DFT results

crystal & space group & case & method & theoretical band gap [eV] & observed \\
\hline
ordered Si$_{0.5}$Sn$_{0.5}$ & P6$_3$mc & - & HSE06 & 0.69 & - \\
CeMg & Pm$\bar{3}$m & +2.4% strain along [001], no Poisson relaxation & PW91 & 0.00 & unstrained CeMg (CsCl type, Pm-3m): band gap = 0 eV (a metal, no gap) \\
K2PtC2 & P-3m1 & - & PBE & 0.97 & - \\
NbWS$_4$ & - & two-dimensional crystal, in-plane strain: +1.2%, biaxial & PBE & 0.00 & - \\
TaTiSi$_2$ & Cmmm & ε$_{biax}$ = +0.8% in the (010) plane & LDA & 0.00 & - \\
NaSn$_3$ & Pm$\bar{3}$m & constrained to the NaPb$_3$ lattice & PBEsol & 0.00 & - \\
ZrSnPtSe$_6$ & R3 & ε$_{biax}$ = +0.8% in the (0001) plane & HSE06@PBE & 1.01 & - \\
Hf2ZrGeO8 & Cm & - & LDA & 1.98 & - \\